First-principles data

At the GGA-PBEsol level, YScTa$_{2}$Ir$_{4}$Sb$_{4}$ (space group P2$_{1}$) ((2+2) SL) (remark: doubtful: the result may have an error that comes from the set-up or the analysis) shows a reciprocal of the direction-averaged inverse hole effective mass of 0.712 m_e.
At the r2SCAN+rVV10 level, Pb₂Sn₂TeSSe₂ (space group Cm) (2 + 2 superlattice) shows a reciprocal of the direction-averaged inverse hole effective mass of 0.212 m_e.
At the r²SCAN level, Ca$_{2}$Mg$_{4}$Se$_{3}$S$_{3}$ (space group P2/m) ((1+1) SL) shows a reciprocal of the direction-averaged inverse hole effective mass of 0.484 m_e.
At the GGA-PBEsol level, LiNaTa$_{2}$Se$_{6}$ (space group Amm2) shows a reciprocal of the direction-averaged inverse hole effective mass of 0.693 m_e.
According to HSE, CsRbMgCdSb$_{2}$ (space group Pmm2) ((1+1) SL) has a reciprocal of the direction-averaged inverse hole effective mass of 0.400 m_e, a Hill shear modulus of 11.89 GPa, a modulus of elasticity (Hill average) of 29.36 GPa, a highest zone-center phonon frequency of the computed cell of 229.3 cm⁻¹, a Poisson's ratio from the Hill-averaged bulk and shear moduli of 0.234 and a longitudinal wave velocity of the polycrystalline aggregate of 2.724 km s⁻¹.
At the SCAN+rVV10 level, Cs$_{2}$Zn$_{2}$AsP (space group P-6m2) ((1+1) SL) shows a reciprocal of the direction-averaged inverse hole effective mass of 0.156 m_e.
According to MS0, LuScH₂Br₄ (space group P6̄m2) (1 + 1 superlattice) has a reciprocal of the direction-averaged inverse hole effective mass of 1.528 m_e.
According to GGA-PBEsol, CuAgSc2S4 (space group P2221) (2 + 2 superlattice) (remark: doubtful) has a reciprocal of the direction-averaged inverse hole effective mass of 4.983 m_e.
According to GGA-PBEsol, SrCaMo$_{2}$O$_{8}$ (space group I-4) ((1+1) SL) (remark: doubtful) has a reciprocal of the direction-averaged inverse hole effective mass of 2.274 m_e.
At the HSE level, Cu$_{2}$InGaO$_{4}$ (space group R-3m) ((1+1) SL) shows a reciprocal of the direction-averaged inverse hole effective mass of 2.417 m_e.
According to GGA-PBEsol, TlKS (space group Pnma) has a reciprocal of the direction-averaged inverse hole effective mass of 2.342 m_e.
At the LAK level, InVO4 (space group Cmcm) shows a reciprocal of the direction-averaged inverse hole effective mass of 1.447 m_e.
According to GGA-PBEsol, CaBiSbO4 (space group C2/m) (2 + 2 superlattice) (remark: doubtful) has a reciprocal of the direction-averaged inverse hole effective mass of 2.866 m_e.
According to MS-PBEl, tetragonal SrMoO$_{4}$ has a reciprocal of the direction-averaged inverse hole effective mass of 2.601 m_e.
At the WC level, ScAlTe$_{3}$ (space group Imm2) ((1+1) SL) (remark: doubtful) shows a reciprocal of the direction-averaged inverse hole effective mass of 3.649 m_e.
When GaN (P63mc) is measured, the hole mass is 0.8 m_e (wurtzite). According to LDA, wurtzite GaN (space group P63mc) has a reciprocal of the direction-averaged inverse hole effective mass of 0.406 m_e.